{"compound": "lanthanum iridium germanide (La2IrGe3)", "space_group": "P6/mmm, No. 191", "system": "Hf_La (next to 12 Ge), 1 in 8", "method": "HSE06", "DOS within ~0.4 eV of EF [states/eV per atom]": 0.330}
{"compound": "Al5P2As2Sb", "space_group": "R3m, No. 160", "method": "LDA", "me* [m_e]": 0.33}
{"compound": "BiTeSe4", "space_group": "P2/m, No. 10", "system": "atomically thin sheet, 1 layer", "method": "LDA", "DOS within ~0.2 eV of EF [states/eV per atom]": 0.468}
{"compound": "HfAgZn", "space_group": "P-6m2", "system": "(11-20) surface, 6.8 Å film", "method": "PBEsol", "E_surf [J/m2]": 1.74}
{"compound": "Zn3SSeTe", "space_group": "Imm2", "system": "(100) surface, 10.1 Å film", "method": "PBEsol", "ionization potential (IP) [eV]": 5.27}
{"compound": "TaPt5 intermetallic", "space_group": "Cmmm, No. 65", "system": "(010) slab, 11.8 Å film", "method": "r2SCAN", "DOS within ~0.2 eV of EF [states/eV per atom]": 0.677}
{"compound": "zirconium molybdenum germanide (Zr2MoGe2)", "space_group": "P4/mbm, No. 127", "system": "Hf_Zr, 1 in 12", "method": "PET-OMat-S (machine-learned potential)", "energy of substitution [eV]": 0.20}
{"compound": "Hf3TiV6Mo4 intermetallic", "space_group": "Cm, No. 8", "method": "PBEsol", "calculated E_gap [eV]": 0.00}